Within MACE-MPA-0 (machine-learned potential), BaSrLaHfO6 in Cm, No. 8 (remark: doubtful: the cell and its end members may not have kept one structure) is found to have an excess enthalpy over a mechanical mixture of C2/m Ba2LaHfO6 and C2/m Sr2LaHfO6 of 3.759 meV per atom.